First-principles data

crystal; space group; case; method; remark; result
trigonal KNaPH(11-20) slab; P3m1; slab thickness = 7.4 Å; HISS; -; calculated E_g 1.33 eV
rhombohedral yttrium rhodium aluminum germanide (YRhAl₄Ge₂); R-3m; (11-20)-oriented surface, slab thickness = 6.1 Å; optB88-vdW; -; E_vac − E_F 4.55 eV
orthorhombic Ga₃As₂Sb; Cmc2₁; -; DFT-HSE06; -; calculated E_g 0.75 eV
intermetallic Ta₅Mo₂; -; (001)-oriented slab, t_film ≈ 14 Å, surface ∥ parent {310}_cubic, outermost Ta → Hf; DFT-HSE06; -; calculated E_g 0.00 eV
intermetallic Mo₂RuNi; -; (100)-oriented slab, t_film ≈ 8 Å, surface ∥ parent {110}_tet, Ag replacing the outermost Ni; BEEF-vdW; -; calculated E_g 0.00 eV
rhombohedral LiSr₃Be₃B₃O₉F₄; R3m; sulfur incorporated on the fluorine sublattice (3-fold site), 1 out of 8; MS2; -; "calculated maximum gap around the Fermi energy 3.990 eV; calculated energy separation between the highest filled and lowest empty states 0.000 eV"
AlB3P3As; Pm; Te substituting for As, 1 in 8; r²SCAN+D3(BJ)-ATM; -; "calculated maximum gap around the Fermi energy 0.400 eV; calculated energy separation between the highest filled and lowest empty states 0.000 eV"
Rh3Al; I4/mmm; -; optB86b-vdW; -; calculated E_g 0.00 eV
K2Pb2O3; I213; Ga substituting for Pb, 1 in 8; DFT-PBEsol; -; substitution energy E_sub -0.22 eV
CaTlTeI; -; sulfur incorporated on the iodine sublattice in a sheet, 1 out of 9; r²SCAN+D3(BJ); doubtful; ionization potential 6.21 eV
orthorhombic intermetallic Fe₃PtNi₂; Pmma; -; PBEsol+DMFT; -; "largest paramagnetic-state d-shell local moment at long times 2.359 Bohr magnetons; largest instantaneous d-shell magnetic moment 2.664 Bohr magnetons"
orthorhombic Cs₂NiPo₂(100) slab; Immm; slab thickness = 7.9 Å; HISS; -; ionization potential 2.49 eV
tetragonal intermetallic La₄Rh; I4₁/amd; strontium incorporated on the lanthanum sublattice, 1 out of 24; PET-OMat-S (machine-learned potential); -; substitution energy E_sub 0.39 eV
orthorhombic scandium titanium nitride (Sc₃TiN₄); Cmmm; neutral scandium vacancy (site 2 of 2), 32-atom supercell, elemental reference states; DFT-HSE06; doubtful: it includes the strain energy of another functional's geometry; defect formation energy 5.61 eV
orthorhombic hafnium aluminum silicide (Hf₂AlSi₂); Immm; (100)-oriented surface, slab thickness = 5.7 Å; r²SCAN+rVV10+SOC; -; near-Fermi-level density of states (DOS, window half-width ≈ 0.2 eV) 0.765 states/eV per atom
tetragonal nickel gallium oxide (Ni₂GaO₄); I4₁/amd; germanium incorporated on the gallium sublattice, 1 out of 4; rMS-RPBEl; -; "near-Fermi-level density of states (DOS, window half-width ≈ 0.4 eV) 0.356 states/eV per atom; spin polarization P close to the Fermi level 97.21 %; total spin moment per cell 13 Bohr magnetons; highest spin moment of any atom 1.404 Bohr magnetons"
triclinic intermetallic Ti₂Pd₅; P-1; neutral palladium vacancy (next to 9 Pd and 3 Ti), palladium-rich, 28 atoms/cell; mBEEF; doubtful: it includes the strain energy of another functional's geometry; defect formation energy 1.72 eV
CaPd12; P6/mmm; Co substituting for Pd (10-fold site), 1 in 36; HISS; -; "near-Fermi-level density of states (DOS, window half-width ≈ 0.4 eV) 0.423 states/eV per atom; spin polarization P close to the Fermi level -52.25 %; highest spin moment of any atom 2.610 Bohr magnetons"
tetragonal lanthanum ruthenium iron silicide (LaRuFeSi₂); I-4m2; (100)-oriented surface, slab thickness = 6.2 Å; MACE-MPA-0 (machine-learned potential); -; surface energy 1.66 J/m²
tetragonal intermetallic Ti₂Mo(001) slab; I4/mmm; slab thickness = 14.1 Å; DFT-PBEsol; -; near-Fermi-level density of states (DOS, window half-width ≈ 0.2 eV) 1.608 states/eV per atom
rhombohedral indium cobalt nickel antimonide (In₂CoNiSb₂); R3m; -; rev-vdW-DF2; doubtful: it includes the strain energy of another functional's geometry; formation energy per atom -0.09 eV per atom
MgLaZn2In; F222; -; MACE-MPA-0 (machine-learned potential); -; V/N 22.9 Å^3/atom
orthorhombic calcium bismuth oxide (Ca₂Bi₂O₇); Imma; -; SevenNet-0 (machine-learned potential); -; formation energy per atom -1.73 eV per atom
orthorhombic lanthanum palladium gold antimonide (La₂Pd₃AuSb₄); C222; lead incorporated on the antimony sublattice (site 2 of 3), 1 out of 12; DFT-PBEsol; -; substitution energy E_sub 0.56 eV
monoclinic bismuth phosphide; P2/m; neutral phosphorus vacancy, 32-atom simulation cell; DFT-PBEsol; -; near-Fermi-level density of states (DOS, window half-width ≈ 0.4 eV) 0.337 states/eV per atom
monoclinic AlIn₃B₄Sb₆As₂; Cm; -; r²SCAN+rVV10; -; V/N 23.8 Å^3/atom
trigonal Cd₃Hg₃S₄Se₂; P3m1; neutral sulfur vacancy (site 1 of 4), 36-atom simulation cell; HLE17; -; calculated energy separation between the highest filled and lowest empty states 0.866 eV
ferroelectric lithium tantalate; -; gold incorporated on the tantalum sublattice, 1 out of 14; PET-MAD-S 1.6 (machine-learned potential); -; substitution energy E_sub 12.49 eV
tetragonal intermetallic CoSn₄(101) slab; P4/nbm; slab thickness = 8.3 Å; DFT-PBEsol; -; E_vac − E_F 4.33 eV
RuPt4Pd3; I4/mmm; (100) surface, 7.7 Å film; DFT-HSE06; -; E_vac − E_F 5.29 eV
orthorhombic intermetallic V₂Pd₃Au₃; Fmmm; -; SevenNet-0 (machine-learned potential); -; Debye temperature (elastic) 238.3 K
triclinic intermetallic La₈CuSn₂; P-1; lead incorporated on the tin sublattice, 1 out of 6; r²SCAN+SOC; -; near-Fermi-level density of states (DOS, window half-width ≈ 0.4 eV) 1.060 states/eV per atom